Computed values

Compound & Space group & Case & Theory & Remark & Result \\
\hline
intermetallic AuAgCuIn & P3m1 & neutral vacant Ag site, supercell size: 36 atoms & DFT (r2SCAN) & doubtful: the cells may differ in a second way, such as a distortion that only some of them made, so their differences needn't come from the stated change & largest displacement magnitude among host-lattice atoms 0.320 Å \\
SrAu$_{2}$SiSe$_{4}$ & I222 & (100)-oriented surface, film thickness 6.6 Å & DFT (r2SCAN) & - & nearest-neighbor distance averaged over all atoms 2.437 Å; slab thickness between the outermost nuclei 6.793 Å; separation of the closest pair of atoms 2.308 Å \\
La$_{2}$Pt$_{2}$SbP & P3m1 & - & DFT (PBEsol) & - & bulk modulus B$_{0}$ 107 GPa \\
cesium rubidium bromide (Cs$_{3}$RbBr$_{4}$) & I4/mmm & neutral Br interstitial, supercell size: 32 atoms & DFT (r2SCAN) & - & total magnetic moment per cell 1 Bohr magnetons; maximum atom-resolved spin moment 0.469 Bohr magnetons \\
NbCo4Al & F-43m & Zn substituting for Al, 1 in 4 & HSE12s & - & density of states N(E) averaged over approximately E$_{F}$ ± 0.4 eV 0.240 states/eV per atom; spin polarisation in the vicinity of the Fermi level 13.95 %; total magnetic moment per cell 23.32 Bohr magnetons; maximum atom-resolved spin moment 2.241 Bohr magnetons \\
intermetallic Ta$_{3}$Mo$_{5}$ & I4mm & (100)-oriented surface, film thickness 9.0 Å & hybrid DFT (HSE06) & - & vacuum work function 4.63 eV \\
intermetallic ScZr$_{2}$Bi & Cmcm & (110)-oriented surface, film thickness 8.3 Å & DFT (r2SCAN) & - & nearest-neighbor distance averaged over all atoms 3.001 Å; slab thickness between the outermost nuclei 7.529 Å; separation of the closest pair of atoms 2.943 Å \\
intermetallic Ti$_{2}$Pt$_{3}$Zn & C2/m & (100)-oriented surface, film thickness 12.3 Å & DFT (LDA) & - & density of states N(E) averaged over approximately E$_{F}$ ± 0.2 eV 0.792 states/eV per atom; maximum atom-resolved spin moment 0.001 Bohr magnetons \\